crystal; symmetry; case; theory; remark; result
rhombohedral lead zirconate titanate 50/50; R3m, no. 160; substitutional Sb impurity at the Zr site (Sb_Zr); DFT (r2SCAN); this charge state isn't settled; "distance from the Sb atom to its nearest neighbour, O (charge -1) 2.02 Å; displacement of the Sb atom from the lattice site (charge -1) 0.12 Å"
yttrium aluminum garnet (Y3Al5O12); -; substitutional Sb impurity at the Al site (Sb_Al), Wyckoff 16a site, 6-fold coordinated by O, mean neighbour distance 1.92 Å; hybrid DFT (HSE06); -; "distance from the Sb atom to its nearest neighbour, O (charge +2) 1.96 Å; displacement of the Sb atom from the lattice site (charge +2) 0.00 Å"
tausonite (strontium titanium trioxide); -; substitutional Sb impurity at the Sr site (Sb_Sr); DFT (r2SCAN); -; "distance from the Sb atom to its nearest neighbour, O (charge +3) 2.04 Å; displacement of the Sb atom from the lattice site (charge +3) 0.67 Å; distance from the Sb atom to its nearest neighbour, O (charge +1) 2.10 Å; displacement of the Sb atom from the lattice site (charge +1) 0.66 Å"
wurtzite beryllium monoxide; P6_3mc, no. 186; substitutional Sb impurity at the Be site (Sb_Be); DFT (r2SCAN); -; "distance from the Sb atom to its nearest neighbour, O (charge 0) 2.07 Å; displacement of the Sb atom from the lattice site (charge 0) 0.20 Å; distance from the Sb atom to its nearest neighbour, O (charge -1) 2.09 Å; displacement of the Sb atom from the lattice site (charge -1) 0.29 Å; distance from the Sb atom to its nearest neighbour, O (charge -2) 2.10 Å; displacement of the Sb atom from the lattice site (charge -2) 0.32 Å"
tetragonal barium metatitanate; -; substitutional Sb impurity at the Ba site (Sb_Ba); DD-RSH-CAM; "the perfect host is probably unstable at 0 K; this charge state isn't settled"; "distance from the Sb atom to its nearest neighbour, O (charge +3) 1.97 Å; displacement of the Sb atom from the lattice site (charge +3) 0.97 Å; distance from the Sb atom to its nearest neighbour, O (charge +1) 2.10 Å; displacement of the Sb atom from the lattice site (charge +1) 0.77 Å"
ferroelectric lithium metaniobate; R3c, no. 161; substitutional Sb impurity at the Nb site (Sb_Nb); hybrid DFT (HSE06); this charge state isn't settled; "distance from the Sb atom to its nearest neighbour, O (charge +4) 1.88 Å; displacement of the Sb atom from the lattice site (charge +4) 0.20 Å; distance from the Sb atom to its nearest neighbour, O (charge 0) 1.94 Å; displacement of the Sb atom from the lattice site (charge 0) 0.10 Å; distance from the Sb atom to its nearest neighbour, O (charge -2) 2.11 Å; displacement of the Sb atom from the lattice site (charge -2) 0.01 Å"
Dy2O3; Ia-3; Sb on Dy's site, on the 8a site with 6 O neighbours at a mean 2.28 Å; hybrid DFT (HSE06); -; "distance from the Sb atom to its nearest neighbour, O (charge +2) 2.01 Å; displacement of the Sb atom from the lattice site (charge +2) 0.00 Å; distance from the Sb atom to its nearest neighbour, O (charge 0) 2.09 Å; displacement of the Sb atom from the lattice site (charge 0) 0.07 Å; distance from the Sb atom to its nearest neighbour, O (charge -2) 2.23 Å; displacement of the Sb atom from the lattice site (charge -2) 0.83 Å"
ZnInGaO4; R3m; Sb on In's site; DD-RSH-CAM; this charge state isn't settled; "distance from the Sb atom to its nearest neighbour, O (charge +2) 2.00 Å; displacement of the Sb atom from the lattice site (charge +2) 0.01 Å; distance from the Sb atom to its nearest neighbour, O (charge 0) 2.21 Å; displacement of the Sb atom from the lattice site (charge 0) 0.11 Å"
tetragonal lead(II) titanate; -; substitutional Sb impurity at the Pb site (Sb_Pb); DD-RSH-CAM; this charge state isn't settled; "distance from the Sb atom to its nearest neighbour, O (charge +3) 2.01 Å; displacement of the Sb atom from the lattice site (charge +3) 0.38 Å; distance from the Sb atom to its nearest neighbour, O (charge +1) 2.09 Å; displacement of the Sb atom from the lattice site (charge +1) 0.40 Å; distance from the Sb atom to its nearest neighbour, O (charge 0) 2.08 Å; displacement of the Sb atom from the lattice site (charge 0) 0.39 Å"
t-zirconium(IV) oxide; -; substitutional Sb impurity at the Zr site (Sb_Zr); DFT (r2SCAN); -; "distance from the Sb atom to its nearest neighbour, O (charge +1) 1.93 Å; displacement of the Sb atom from the lattice site (charge +1) 0.25 Å"
tetragonal zirconium(IV) silicate; I4_1/amd, no. 141; substitutional Sb impurity at the Zr site (Sb_Zr); DFT (r2SCAN); -; "distance from the Sb atom to its nearest neighbour, O (charge +1) 2.05 Å; displacement of the Sb atom from the lattice site (charge +1) 0.00 Å"
cubic scandium sesquioxide; -; substitutional Sb impurity at the Sc site (Sb_Sc), Wyckoff 8a site, 6-fold coordinated by O, mean neighbour distance 2.12 Å; hybrid DFT (HSE06); -; "distance from the Sb atom to its nearest neighbour, O (charge +2) 1.99 Å; displacement of the Sb atom from the lattice site (charge +2) 0.00 Å; distance from the Sb atom to its nearest neighbour, O (charge 0) 2.13 Å; displacement of the Sb atom from the lattice site (charge 0) 0.15 Å"